Crystal	Space group	Case	Functional	Electronic permittivity with the gap widened to HSE06's	Static permittivity with the gap widened to HSE06's
ordered Na₀.₅Li₀.₅O	P6₃/mmc	carriers: electrons	PBEsol, with the gap widened to HSE06's	2.4	5.8
Li3 O6 Sb1 Zn2	C2/m	carriers: electrons	PBEsol, with the gap widened to HSE06's	3.4	19.0
Ba1 Li1 P1	P6₃/mmc	carriers: electrons	PBEsol, with the gap widened to HSE06's	7.5	31.3
antifluorite dipotassium selenide	Fm-3m	-	PBEsol, with the gap widened to HSE06's	3.0	5.9
Li3BiZn2O6	C2/m	-	PBEsol, with the gap widened to HSE06's	3.9	22.9
ZnBe2S3	Pmn21	carriers: holes	PBEsol, with the gap widened to HSE06's	5.0	7.5
H6 Mg2 Ru1	Fm-3m	-	PBEsol, with the gap widened to HSE06's	4.7	17.2
6R-PbI2	R-3m	carriers: electrons	PBEsol, with the gap widened to HSE06's	5.4	17.3
RbInSe2	I4/mcm	carriers: electrons	PBEsol, with the gap widened to HSE06's	5.0	8.6
B3 beryllium telluride	-	carriers: holes	PBEsol, with the gap widened to HSE06's	6.7	7.9
In1 O2 Rb1	P6₃/mmc	carriers: electrons	PBEsol, with the gap widened to HSE06's	3.7	10.6
sphalerite (zinc monosulfide)	-	-	PBEsol, with the gap widened to HSE06's	5.2	8.4
RbAlTe2	I4/mcm	carriers: electrons	PBEsol, with the gap widened to HSE06's	5.4	8.4
CsAu	Pm-3m	carriers: holes	PBEsol, with the gap widened to HSE06's	5.6	9.4
antifluorite dipotassium monosulfide	-	carriers: holes	PBEsol, with the gap widened to HSE06's	2.9	5.9
Rb2ScInO4	Pmma	-	PBEsol, with the gap widened to HSE06's	3.6	16.4
WB2Se3S	P3m1	-	PBEsol, with the gap widened to HSE06's	8.9	9.2
Ga2SeS	P63mc	carriers: holes	PBEsol, with the gap widened to HSE06's	6.3	8.9
Au2 Cl8 Pb1	I422	-	PBEsol, with the gap widened to HSE06's	4.4	9.4
ordered Cs₀.₅Rb₀.₅Au	Fm-3m	carriers: electrons	PBEsol, with the gap widened to HSE06's	5.3	9.9